Computed values

Compound & Symmetry & Method & Debye characteristic temperature from elastic data [K] \\
\hline
BrLaO$_{2}$Sn & I4mm & r2SCAN & 244.6 \\